When MgCd4ZnS6 [P3m1] (+1.2% biaxial strain in the (10-10) plane) is calculated with GLLB-SC, the mean electron effective mass is 0.20 m_e.